Relaxed structures from a DFT study of the reaction SiHCl3* → SiCl3* + H* on Co/Si-terminated CoSi(100) precovered with 3.4 CO per nm²

They can include metastable forms and reference structures, such as a clean host or a free molecule. Learned potentials proposed many of the starting structures, and made any amorphous part.

A slab (C4Co48O4Si48), relaxed in rev-vdW-DF2 with the first 48 atoms held:
104
Lattice="12.4992 0 0 -3.1248 9.3744 0 0 0 25" pbc="T T F"
Co 0 2.219 6
Co 6.25 2.219 6
Co 3.125 5.344 6
Co 9.374 5.344 6
Co 0 8.469 6
Co 6.25 8.469 6
Si 0.983 0 6.055
Si 7.232 0 6.055
Si 4.107 3.125 6.055
Si 10.357 3.125 6.055
Si 0.983 6.25 6.055
Si 7.232 6.25 6.055
Si 4.687 0.58 6.874
Si 10.937 0.58 6.874
Co 2.468 1.562 6.929
Co 8.718 1.562 6.929
Si 1.562 3.704 6.874
Si 7.812 3.704 6.874
Co -0.657 4.687 6.929
Co 5.593 4.687 6.929
Si -1.562 6.829 6.874
Si 4.687 6.829 6.874
Co 2.468 7.812 6.929
Co 8.718 7.812 6.929
Co 4.687 2.468 8.21
Co 10.937 2.468 8.21
Co 1.562 5.593 8.21
Co 7.812 5.593 8.21
Co -1.562 8.718 8.21
Co 4.687 8.718 8.21
Si 0.58 1.562 8.264
Si 6.829 1.562 8.264
Si 3.704 4.687 8.264
Si 9.954 4.687 8.264
Si 0.58 7.812 8.264
Si 6.829 7.812 8.264
Co 5.344 0 9.139
Co 11.594 0 9.139
Si 3.125 0.983 9.084
Si 9.374 0.983 9.084
Co 2.219 3.125 9.139
Co 8.469 3.125 9.139
Si 0 4.107 9.084
Si 6.25 4.107 9.084
Co -0.906 6.25 9.139
Co 5.344 6.25 9.139
Si 3.125 7.232 9.084
Si 9.374 7.232 9.084
Co 0.015 2.212 10.42
Co 6.257 2.226 10.424
Co 3.133 5.349 10.427
Co 9.392 5.354 10.425
Co 0.01 8.457 10.419
Co 6.265 8.473 10.419
Si 7.235 0.009 10.487
Si 4.108 3.127 10.497
Si 10.361 3.131 10.484
Si 0.984 6.247 10.505
Si 7.24 6.261 10.491
Si -2.14 9.371 10.495
Si 4.695 0.569 11.303
Si 10.953 0.568 11.293
Co 2.484 1.533 11.299
Co 8.705 1.571 11.338
Si 1.566 3.687 11.305
Si 7.828 3.696 11.294
Co -0.635 4.652 11.31
Co 5.581 4.695 11.348
Si -1.547 6.811 11.304
Si 4.705 6.821 11.292
Co 2.465 7.819 11.347
Co 8.721 7.815 11.359
Co 10.967 2.448 12.582
Co 4.73 2.451 12.621
Co 1.614 5.597 12.634
Co 7.849 5.568 12.591
Co -1.508 8.724 12.615
Co 4.738 8.697 12.594
Si 0.592 1.53 12.862
Si 6.85 1.494 12.86
Si 3.731 4.63 12.88
Si 9.982 4.633 12.866
Si 6.856 7.743 12.862
Si 0.601 7.774 12.881
Si 3.186 0.933 13.441
Si 9.45 0.891 13.422
Co 2.196 3.051 13.417
Si 6.33 4.012 13.431
Co -0.925 6.177 13.408
Si 3.217 7.143 13.435
Si 0.082 4.042 13.468
Si 9.477 7.144 13.471
Co 8.487 2.997 13.561
Co 5.377 6.124 13.568
Co 2.258 9.24 13.565
Co 8.476 9.265 13.551
C 5.451 0.01 15.311
C 11.724 0.024 15.299
C 8.601 3.14 15.307
C 5.482 6.277 15.312
O 11.806 0.135 16.445
O 5.511 0.127 16.459
O 8.676 3.247 16.454
O 5.568 6.406 16.456
